[HISS + transition-state theory with a kT/h prefactor] oxygen vacancy near the Al2O3/GaN(0001) interface, 1.7 Å into the amorphous Al2O3 from interface 2, the N face, (000-1), of GaN against Al2O3, total charge +1, reaction: H in the O vacancy → the vacancy + H on a nearby anion (remark: one path at one site in one model; an end point may not be fully relaxed; more than one step, with one saddle converged; not checked against measurements): common logarithm of the forward rate coefficient in s⁻¹, with zero-point correction, at 125 °C = -27.4, common logarithm of the forward rate coefficient in s⁻¹, with zero-point correction, at 400 °C = -10.7